[MACE-MPA-0 (machine-learned potential)] Li₄ZnP₂ (R3̄m): modulus of rigidity (Hill average) = 15.29 GPa, Young's modulus (Voigt–Reuss–Hill average) = 40.15 GPa, C11 = 72.65 GPa, C12 = 20.48 GPa, C13 = 10.20 GPa, C33 = 95.92 GPa
[PET-OMat-S (machine-learned potential)] NbRh₂ (Fd3̄m): modulus of rigidity (Hill average) = 111.4 GPa, Young's modulus (Voigt–Reuss–Hill average) = 287.2 GPa, C11 = 348.4 GPa, C12 = 165.1 GPa, C44 = 127.0 GPa, Hill-averaged Poisson ratio = 0.288
[PET-OMAD-S (machine-learned potential)] CaRu2BGe2 (P4/mmm): modulus of rigidity (Hill average) = 89.26 GPa, Young's modulus (Voigt–Reuss–Hill average) = 220.8 GPa, C11 = 350.3 GPa, C12 = 75.52 GPa, C13 = 47.27 GPa, C33 = 244.2 GPa
[PET-OMat-S (machine-learned potential)] Mg₂Ni₂Ga₃ (C2/m): modulus of rigidity (Hill average) = 43.16 GPa, Young's modulus (Voigt–Reuss–Hill average) = 110.4 GPa, Hill-averaged Poisson ratio = 0.279, isotropic aggregate VP = 4.981 km/s, polycrystalline transverse sound velocity = 2.759 km/s, θD from elastic constants = 365.5 K
[EAM (force field)] TiTa₂Mo₅ (I4/mmm): modulus of rigidity (Hill average) = 96.29 GPa, Young's modulus (Voigt–Reuss–Hill average) = 252.6 GPa, C11 = 343.8 GPa, C12 = 164.6 GPa, C13 = 166.5 GPa, C33 = 328.5 GPa
[DFT-PBEsol] LaNiO₆Cl (P312) (remark: not the ground state): modulus of rigidity (Hill average) = 52.14 GPa, Young's modulus (Voigt–Reuss–Hill average) = 139.7 GPa, C11 = 245.1 GPa, C12 = 134.9 GPa, C13 = 92.38 GPa, C33 = 199.9 GPa
[PET-OMAD-S (machine-learned potential)] BaInCuS₃ (Cmcm): modulus of rigidity (Hill average) = 24.28 GPa, Young's modulus (Voigt–Reuss–Hill average) = 63.67 GPa, Hill-averaged Poisson ratio = 0.311, isotropic aggregate VP = 4.082 km/s, polycrystalline transverse sound velocity = 2.138 km/s, θD from elastic constants = 256.2 K
[PET-OMat-S (machine-learned potential)] ZrTiFe₂Ir₂In₂ (P4̄m2): modulus of rigidity (Hill average) = 72.81 GPa, Young's modulus (Voigt–Reuss–Hill average) = 189.4 GPa, C11 = 266.4 GPa, C12 = 83.60 GPa, C13 = 124.7 GPa, C33 = 228.9 GPa
[r2SCAN+D3(BJ)] C₈H₉N₃O₂S₂ (P1̄): modulus of rigidity (Hill average) = 6.63 GPa, Young's modulus (Voigt–Reuss–Hill average) = 17.18 GPa, Hill-averaged Poisson ratio = 0.295
[PET-OMat-S (machine-learned potential)] MnAlPb (P4/nmm): modulus of rigidity (Hill average) = 32.63 GPa, Young's modulus (Voigt–Reuss–Hill average) = 78.45 GPa, C11 = 78.62 GPa, C12 = 41.13 GPa, C13 = 17.69 GPa, C33 = 85.80 GPa
[PET-OMat-S (machine-learned potential)] Mo₂Mn₃Al (Cmmm): modulus of rigidity (Hill average) = 105.4 GPa, Young's modulus (Voigt–Reuss–Hill average) = 273.4 GPa, Hill-averaged Poisson ratio = 0.297, isotropic aggregate VP = 6.666 km/s, polycrystalline transverse sound velocity = 3.580 km/s, θD from elastic constants = 507.3 K
[DFT (LDA)] titanium disulfide (TiS₂) (P4₂/nmc): modulus of rigidity (Hill average) = 12.86 GPa, Young's modulus (Voigt–Reuss–Hill average) = 33.46 GPa, C11 = 72.31 GPa, C12 = 11.44 GPa, C13 = 14.82 GPa
[PET-OMat-S (machine-learned potential)] In2Al3As4Sb (Imm2), on the lattice of Ga2Al3As4Sb: modulus of rigidity (Hill average) = 28.31 GPa, Young's modulus (Voigt–Reuss–Hill average) = 75.92 GPa, Hill-averaged Poisson ratio = 0.341, isotropic aggregate VP = 4.899 km/s, polycrystalline transverse sound velocity = 2.406 km/s, θD from elastic constants = 275.6 K
[PET-OMat-S (machine-learned potential)] NiCo₆Ge (P6̄m2): modulus of rigidity (Hill average) = 80.13 GPa, Young's modulus (Voigt–Reuss–Hill average) = 209.5 GPa, C11 = 295.2 GPa, C12 = 147.9 GPa, C13 = 99.38 GPa, C33 = 347.0 GPa
[PET-MAD-S 1.6 (machine-learned potential)] ordered InP₀.₅As₀.₅ (Pm): modulus of rigidity (Hill average) = 26.75 GPa, Young's modulus (Voigt–Reuss–Hill average) = 69.89 GPa, Hill-averaged Poisson ratio = 0.306, Vickers hardness (empirical model) = 4.039 GPa, isotropic aggregate VP = 4.313 km/s, polycrystalline transverse sound velocity = 2.278 km/s
[EAM (force field)] Pt5Ti2Al7 (Cmmm) (remark: doubtful: it relaxed to a cell whose proportions differ from the given one's by over 8%): modulus of rigidity (Hill average) = 41.91 GPa, Young's modulus (Voigt–Reuss–Hill average) = 115.2 GPa, Hill-averaged Poisson ratio = 0.374, isotropic aggregate VP = 4.666 km/s, polycrystalline transverse sound velocity = 2.093 km/s, θD from elastic constants = 281.2 K